Computed values

One N atom captured by the C monovacancy in hexagonal Ta$_{2}$AlC in P6$_{3}$/mmc was studied in RPBE on rescaled r2SCAN geometries (remark: not checked against measurements), where its log10 of the vacancies per host atom needed to trap half of the N (100 °C) equals -14.3, its log10 of the vacancies per host atom needed to trap half of the N (400 °C) equals -8.2 and its log10 of the vacancies per host atom needed to trap half of the N (800 °C) equals -5.4. Within PBEsol on rescaled r2SCAN geometries, N trapped at a vacancy of Si in WSi2 in I4/mmm (remark: not checked against measurements) is found to have a log10 of the vacancies per host atom needed to trap half of the N (100 °C) of -22.5, a log10 of the vacancies per host atom needed to trap half of the N (400 °C) of -12.6 and a log10 of the vacancies per host atom needed to trap half of the N (800 °C) of -8.0.